1. (100) slab in vacuum with 12 cation layers cleaved from bulk rock-salt MgO (space group Fm-3m), clean surface: r2SCAN+rVV10 (remark: not checked against measurements) diagonal component of the surface stress tensor along the 2.96 Å cell edge (tension positive) 3.45 N/m, τ⊥ (surface stress normal to the 2.96 Å cell edge, tension positive) 3.45 N/m, magnitude of the shear component of the surface stress along the 2.96 Å axis 0.00 N/m